When a (100)-oriented CoFe₃ surface [P4/mmm] is calculated with BEEF-vdW, on RPBE's structures, the adsorption energy of O by BEEF-vdW is -0.84 eV.
We ran BEEF-vdW, on RPBE's structures on a (0001)-oriented In₂Ti₂N surface [R-3m] and found that its adsorption energy of O by BEEF-vdW is 0.13 eV.
We ran BEEF-vdW, on RPBE's structures on a (102)-oriented GaFe₂Si surface [P4/mmm] and found that its adsorption energy of O by BEEF-vdW is -0.75 eV, its adsorption energy of C by BEEF-vdW is 2.25 eV and its adsorption energy of C less that of O by BEEF-vdW is 3.01 eV.